Simulation summary

compound, case, method, remark, result
"GaN(10-10), with one NH2 on each top Ga and one H on each top N, after adsorbing 8.1 HCl per nm²", 0.99 nm² cell, r2SCAN+rVV10, -, "avg. Bader partial charge prior to modification, surface N binding 1 added H -1.31 e; post-modification mean Bader charge of surface N bound to 1 added H -1.25 e"
"(001) surface of anatase TiO₂, initially clean, following adsorption of 5.5 HBr nm⁻²", lateral cell area of 1.28 nm², r2SCAN+rVV10, "a rebuilt layer, which a real surface needn't reach; the starting surface has a lower form", "⟨q_Bader⟩ before modification, lifted surface O bonded to 2 added H -1.10 e; ⟨q_Bader⟩ after modification, lifted surface O bonded to 2 added H -1.23 e; mean interatomic distance r(O–Ti) in the unmodified structure for back bonds that remain intact when surface O binds 2 added H and is lifted 1.969 Å; final mean length of the O–Ti back bonds that survive modification, for surface O lifted and bonded to 2 added H 2.078 Å"